rhombohedral B2 Ba1 Er1 O6 (No. 148) / PBEsol / compression modulus: 83 GPa
tetragonal Ca1 Si1 Sn1 Zn2 (No. 119) / SevenNet-0 (machine-learned potential) / ΔHf: -0.23 eV atom⁻¹
Rb4LiI5 (R-3m) / MACE-MPA-0 (machine-learned potential) (remark: without LO-TO splitting) / highest phonon wavenumber at q = 0 (without LO–TO splitting): 209 1/cm
tetragonal ordered Mg0.5Cd0.5SiAs2 (No. 82), under uniaxial strain of -1.2% in the [110] direction / HSE06 / calculated electronic band gap: 1.93 eV